When the point defect Er(Si) in β-silicon nitride (P63/m, No. 176) is calculated with r2SCAN, the nearest-neighbour distance dNN of Er (neighbour: N), charge 0 is 2.17 Å, the displacement of Er from the lattice site in charge state 0 is 2.09 Å, the nearest-neighbour distance dNN of Er (neighbour: N), charge -1 is 2.08 Å and the displacement of Er from the lattice site in charge state -1 is 0.18 Å.